DFT (r2SCAN) run on ZrSe2S (P21/m), element: S finished: avg. screening shift (S 2p3/2) = 0.39 eV